## 5-layer stack of BN in Ab Bc Cb Ba Ab stacking, stacking order: bottom → top, anions: uppercase
HSE06 on r2SCAN+rVV10 geometries results
remark: not checked against measurements
CBM at M vs. vacuum (top surface): -0.991 eV
layer 1 contribution to the CBM (layers counted from the bottom): 3 %
layer 2 contribution to the CBM (layers counted from the bottom): 12 %
layer 3 contribution to the CBM (layers counted from the bottom): 28 %
layer 4 contribution to the CBM (layers counted from the bottom): 36 %
layer 5 contribution to the CBM (layers counted from the bottom): 21 %

## 5-layer stack of MoS2 in AbA CaC BcB CaC AcA stacking, stacking order: bottom → top, anions: uppercase
HSE06 on r2SCAN+rVV10 geometries results
remark: not checked against measurements
conduction band edge at K with respect to the vacuum level above the slab: -4.270 eV
layer 1 contribution to the CBM (layers counted from the bottom): 0.00 %
layer 2 contribution to the CBM (layers counted from the bottom): 0.00 %
layer 3 contribution to the CBM (layers counted from the bottom): 100 %
layer 4 contribution to the CBM (layers counted from the bottom): 0.00 %
layer 5 contribution to the CBM (layers counted from the bottom): 0.00 %

## a 5-layer stack of WSe2 in AbA BcB CaC AbA CaC stacking, sites lettered from the bottom, anions in capitals
r2SCAN+rVV10 results
remark: not checked against measurements
conduction band minimum at 0.56 of the way along Γ–K relative to the top vacuum level: -3.830 eV
layer 1 contribution to the CBM (layers counted from the bottom): 24 %
layer 2 contribution to the CBM (layers counted from the bottom): 38 %
layer 3 contribution to the CBM (layers counted from the bottom): 26 %
layer 4 contribution to the CBM (layers counted from the bottom): 10 %
layer 5 contribution to the CBM (layers counted from the bottom): 3 %